First-principles data

[r2SCAN+rVV10 with HSE06 band edges] triclinic K3AlAs2 (space group P-1, #2), O(As), 2i site at (0.37, 0.28, 0.65), under the growth conditions most favorable for the defect (remark: further charges may be stable): formation energy with Fermi level at valence band top (charge +1) = 0.08 eV, formation energy with Fermi level at valence band top (charge -1) = 2.65 eV
[DD-RSH-CAM] orthorhombic Ca2SnO4 (space group Pbam, #55), Sn(i) (remark: further charges may be stable): emission width at 300 K (hole capture at charge +3) = 0.86 eV
[r2SCAN+rVV10 with HSE06 band edges] C4H4CaO6 (space group C2/c), C vacancy, site 8f at 0.17 0.19 0.78, in equilibrium with the phases into which the crystal would decompose (remark: further charges may be stable): formation energy with Fermi level at valence band top (charge +2) = -2.45 eV, formation energy with Fermi level at valence band top (charge +1) = -0.23 eV, formation energy with Fermi level at valence band top (charge 0) = 0.43 eV
[HSE06] β-Si3N4 (space group P63/m, #176), P(Si) (remark: some electrons of P_Si(-3) may be the host's own): transition level above valence band (-1/-3) = 4.99 eV, transition level below conduction band (-1/-3) = 0.79 eV
[r2SCAN] Ta3Ge (space group P42/n), (001) surface, ending in Ta (out of TaGe) over Ge (out of TaGe) and Ta: tensile surface stress averaged over directions = 2.0 N/m
[r2SCAN] GdMg2 (space group Fd-3m), (111) surface, ending in 3 Mg over Gd: work function = 3.7 eV
[r2SCAN] Cu2In2SeS3 (space group C2), self-trapped hole (remark: no self-trapped carrier was found): trapping energy = 0.00 eV
[r2SCAN with HSE06 band edges] chalcopyrite CuBSe2 (space group I-42d, #122): p type limit above valence band = -1.05 eV, n type limit below conduction band = 1.87 eV
[r2SCAN with HSE06 band edges] hexagonal Na6MgS4 (space group P63mc, #186): p type limit above valence band = 0.76 eV, n type limit below conduction band = -0.16 eV
[r2SCAN] UPdSb (space group P63/mmc), (10-12) surface, ending in PdSb over 2 U: moment within spheres of topmost atoms (U) = 2.73 μB
[r2SCAN] Ti2AlC0.5N0.5 (space group P63/mmc, #194), random mixed crystal: mean nearest neighbour distances (Ti–C) = 2.10 Å, mean nearest neighbour distances (Ti–N) = 2.08 Å
[r2SCAN] chalcopyrite AgGaSe2 (space group I-42d), neutral Ga vacancy, Ga-rich: unrelaxed formation energy = 4.39 eV